We ran r²SCAN+rVV10 on Sr3Co2O4Cl2(1 0 1) surface (I4/mmm) (7.6 Å thick film) (remark: doubtful: it includes the strain energy of another functional's geometry) and found that its specific surface energy is 1.0 J m⁻².

When an O_F center in Ag8SF6 (R-3) (1 in every 12 substituted) is calculated with GGA-PBEsol, the energy of substitution is 2.1 eV.